TaWSe4 in P-6m2
functional: PBE+D3(BJ)
density of states within about 0.2 eV of the Fermi energy: 0.434 states/eV per atom

TaNbCN in P4/mmm
functional: LDA
density of states within about 0.2 eV of the Fermi energy: 0.394 states/eV per atom
⟨v_F⟩: 8.460 10⁵ m/s

AuGa3 in Pm-3n, under an applied pressure of 2.5 GPa
functional: r²SCAN+SOC
remark: doubtful
density of states within about 0.2 eV of the Fermi energy: 0.378 states/eV per atom

WMoP3As in Cm
functional: LDA
density of states within about 0.2 eV of the Fermi energy: 0.181 states/eV per atom

Pt2Al3 in P-3m1
functional: SCAN
density of states within about 0.2 eV of the Fermi energy: 0.166 states/eV per atom

TiCo in Pm-3m, +1.5% (001) biaxial strain, out-of-plane dimension fixed
functional: PBEsol
density of states within about 0.2 eV of the Fermi energy: 1.089 states/eV per atom
⟨v_F⟩: 3.109 10⁵ m/s
DOS spin polarization near E_F: 18.55 %
maximum local spin moment: 0.825 μ_B
energy relative to the unstrained structure: 5.709 meV per atom
average in-plane stress (tensile positive): 5.676 GPa

Pb3SnO in Pm-3m
functional: r²SCAN+rVV10
remark: doubtful
density of states within about 0.2 eV of the Fermi energy: 0.264 states/eV per atom

Cs2SnPCl in P-6m2
functional: r2SCAN
density of states within about 0.2 eV of the Fermi energy: 0.471 states/eV per atom

SbSe2F in Amm2
functional: revTPSS
density of states within about 0.2 eV of the Fermi energy: 0.415 states/eV per atom

CoV2Se4 in C2/m, under uniaxial strain of +2% in the [100] direction
functional: r2SCAN
density of states within about 0.2 eV of the Fermi energy: 0.661 states/eV per atom
energy relative to the unstrained structure: 2.642 meV per atom
uniaxial stress σ (positive in tension): 2.437 GPa

Cu2Ag5In3 in Pm, under an applied pressure of 6 GPa
functional: WC
density of states within about 0.2 eV of the Fermi energy: 0.295 states/eV per atom

FeNi in P4/mmm, on the lattice of FePt
functional: PBEsol
density of states within about 0.2 eV of the Fermi energy: 0.860 states/eV per atom
⟨v_F⟩: 3.957 10⁵ m/s
DOS spin polarization near E_F: -59.75 %
maximum local spin moment: 2.855 μ_B
observed: unstrained Fe0.5Ni0.5 (alloy, Fm-3m): ordered moment = 2.54 μB (single crystal, for Fe, 300 K, disordered, neutron scattering)

CuInF4 in Cmmm
functional: PW91
remark: doubtful
density of states within about 0.2 eV of the Fermi energy: 0.252 states/eV per atom

Ru2MoSi6 in I4/mmm
functional: SCAN
density of states within about 0.2 eV of the Fermi energy: 0.424 states/eV per atom

rock-salt hafnium(III) nitride in Fm-3m
functional: LDA+SOC
density of states within about 0.2 eV of the Fermi energy: 0.299 states/eV per atom
⟨v_F⟩: 10.83 10⁵ m/s

ZrTiWC in P-6m2
functional: r2SCAN
density of states within about 0.2 eV of the Fermi energy: 0.798 states/eV per atom